Compound & Space group & Case & Functional & ⟨dNN⟩ [angstrom] & Slab thickness between the outermost nuclei [angstrom] & Minimum atomic pair distance r_min [angstrom] \\
\hline
RhGa3 & P42/mnm & (100) surface, 6.5 Å film & r2SCAN meta-GGA & 2.475 & 4.959 & 2.391 \\